DFT results

r²SCAN on r²SCAN+rVV10 geometries gives a Si atom (bonded to 4 O) of intact adsorbed Si(OMe)4 on bare Cu(111) (coverage 1.14 per nm²) (remark: the hole is probably overscreened in this small cell) a QTAIM charge of Si in the presence of the core hole, including the hole's charge of 3.37 e and a screening electrons gained by the adsorbate with the core hole (Bader count, which overstates charge transfer) of 0.37.